Calculations on B at the Σ3 (112)[1-10] symmetric tilt grain boundary in fcc Cu (one solute atom per 0.63 nm²) with DFT (r2SCAN) (remark: not checked against measurements) yield an E(solute at its most stable site on either fracture surface) − E(solute on an interstitial site in bulk Cu) of -0.80 eV.